Simulation summary

r2SCAN run on In2Al2PSb3 [P4mm] finished: volume per atom = 25 Å³/atom
r2SCAN run on monoclinic Ga8GeO4Si3 [C2], (100) biaxial strain, ε = +3% finished: density of states N(E) averaged over approximately EF ± 0.4 eV = 0.081 states/eV per atom, strain energy Es = 15.88 meV per atom, mean in-plane stress σ∥ (positive = tensile) = 4.894 GPa
PBEsol+DMFT run on orthorhombic Mo2O4Sr [Imma] finished: computed electronic band gap = 0.0 eV
r2SCAN run on CGaMo2 MAX phase [P6_3/mmc], [1-100], [11-20] shear strain component = +4.5% finished: density of states N(E) averaged over approximately EF ± 0.2 eV = 0.545 states/eV per atom, strain energy Es = 8.569 meV per atom, shear stress = 4.575 GPa
HSE06 run on monoclinic AuNiRuSi3 [Pm] finished: ΔHf = -0.3 eV atom⁻¹
rev-vdW-DF2 run on trigonal Mo2Se8TaV [P3m1], +0.75% [11-20] uniaxial strain finished: volume per atom = 21 Å³/atom
OFR2 run on monoclinic Ag4CO6Si [Pm] finished: median photon energy of the optical transitions = 5.694 eV
r2SCAN run on triclinic C10H12O8 [P-1] finished: computed electronic band gap = 3.3 eV
AM05 run on cubic Rh3Ru5 [Im-3m], constrained to the Ru5Co3 lattice finished: density of states N(E) averaged over approximately EF ± 0.2 eV = 1.779 states/eV per atom, maximum site-projected spin moment = 0.000 μ_B
r2SCAN+D3(BJ) run on triclinic C7H10NO5P [P-1] finished: lowest zone-center optical phonon frequency (negative if imaginary) = 50.83 cm-1
DD-RSH-CAM run on tetragonal BaBi2Ca4P2Sr [I4mm] finished: computed electronic band gap = 1.6 eV
r2SCAN run on ZrS [P4/nmm], +2% uniaxial strain along [100] finished: density of states N(E) averaged over approximately EF ± 0.2 eV = 0.634 states/eV per atom, avg. Fermi velocity vF = 4.791 10⁵ m/s, strain energy Es = 1.940 meV per atom, uniaxial tensile stress (negative in compression) = 1.838 GPa
WC run on tetragonal NSc4Si2 [I4/mmm], constrained to the Sc4Ge2N lattice finished: density of states N(E) averaged over approximately EF ± 0.2 eV = 0.873 states/eV per atom
r2SCAN+rVV10 run on monoclinic Cl4H2Si2 [P2_1/c] finished: volume per atom = 23 Å³/atom
SevenNet-l3i5 (machine-learned potential) run on tetragonal Ni3PtY4 [I4/mmm] finished: bulk elastic modulus = 85 GPa
r2SCAN run on NaRhSe2 [R-3m] finished: volume per atom = 20 Å³/atom
PBE0 run on AgAuSnO2 [C2/c], on the lattice of AgAuPbO2 finished: computed electronic band gap = 2.5 eV
r2SCAN run on monoclinic Ge3N8SiSn2 [Pm] finished: volume per atom = 13 Å³/atom
PBEsol run on monoclinic Hf5Sc [Cm], under 1 GPa finished: unit cell dimension a = 11.37 Å, lattice constant b = 3.153 Å, lattice parameter c = 7.406 Å, density = 12.06 g/cc, mean NN distance = 3.071 Å, average Hf-site bond length (12 nearest neighbors) = 3.121 Å
PBEsol run on tetragonal Hf3In2Ta3 [I4mm] finished: density of states N(E) averaged over approximately EF ± 0.2 eV = 0.726 states/eV per atom, modulus of rigidity (Hill average) = 60.44 GPa, Young's modulus E in the Hill approximation = 157.5 GPa, C11 = 243.9 GPa, C12 = 68.86 GPa, C13 = 106.9 GPa
PBEsol run on PbCr2O5 [P21/m] (remark: not the ground state) finished: bulk elastic modulus = 68 GPa
r2SCAN run on Mg3ZnGe8O20 [Pm] finished: me* = 0.31 m0
PBEsol run on monoclinic NaO8S2Sc [C2/m] (remark: doubtful) finished: harmonic average of the effective mass of holes over crystal directions = 3.141 m0
LDA+U run on Cm3CdO4 [R-3m] finished: maximum site-projected spin moment = 6.477 μ_B
PBEsol+U+SOC run on trigonal Mg5STe5Zn [P3m1] finished: harmonic average of the effective mass of holes over crystal directions = 0.329 m0
PBEsol run on monoclinic Al2Te5 [C2/m], constrained to the Tl2Te5 lattice finished: computed electronic band gap = 0.0 eV
r2SCAN run on tetragonal CoFe2Pd9 [P4/mmm] finished: net magnetization = 1.0 μB per atom
HISS run on α-O [C2/m], under 1.5 GPa finished: net magnetization = 1.0 μB per atom
PBEsol run on Al6N5As [R3] finished: volume per atom = 12 Å³/atom
AM05 run on monoclinic Fe3Pd8 [C2/m] finished: net magnetization = 1.1 μB per atom
MACE-MPA-0 (machine-learned potential) run on monoclinic ordered Ge0.8Si0.2C [Cm], +1% [010] uniaxial strain finished: volume per atom = 12 Å³/atom
PBEsol+SOC run on Pt2Mo-type VNi2 [Immm] finished: density of states N(E) averaged over approximately EF ± 0.2 eV = 0.859 states/eV per atom